First-principles data

Ag2SrSiS4 (I222)
functional: r²SCAN+rVV10
ρ_calc: 4.43 g/cm^3
E_hull (compound itself excluded from the hull): -15 meV/atom
cohesive energy: 4.19 eV atom⁻¹
experimental value: Ag2SrSiS4 (tetragonal, I-42m): density 4.379 g/cm³ (X-ray density)

PtSrSiO5 (C2/c)
functional: DFT (r2SCAN)
ρ_calc: 6.57 g/cm^3
cohesive energy: 5.50 eV atom⁻¹

AgLiSiS3 (C222_1)
functional: r²SCAN+rVV10
ρ_calc: 3.28 g/cm^3
E_hull (compound itself excluded from the hull): 10 meV/atom
cohesive energy: 3.96 eV atom⁻¹

manganese diphosphide (MnP2) (Pnnm)
functional: DFT (r2SCAN)
ρ_calc: 4.77 g/cm^3
E_hull (compound itself excluded from the hull): 46 meV/atom
cohesive energy: 3.73 eV atom⁻¹
density of states at the Fermi level: 0.31 per eV per atom

GaBe2PN4 (Pnma)
functional: DFT (r2SCAN)
ρ_calc: 4.18 g/cm^3
E_hull (compound itself excluded from the hull): 9 meV/atom
cohesive energy: 5.17 eV atom⁻¹

CoRb2Te3O12 (P-1)
functional: r²SCAN+U
ρ_calc: 4.60 g/cm^3
E_hull (compound itself excluded from the hull): -32 meV/atom

AlYSi (Cmcm)
functional: DFT (r2SCAN)
ρ_calc: 4.06 g/cm^3
E_hull (compound itself excluded from the hull): 5 meV/atom
density of states at the Fermi level: 0.28 per eV per atom

Ir3La3CsSi10 (Cmcm)
functional: DFT (r2SCAN)
ρ_calc: 6.23 g/cm^3
E_hull (compound itself excluded from the hull): 110 meV/atom
cohesive energy: 5.43 eV atom⁻¹
density of states at the Fermi level: 0.28 per eV per atom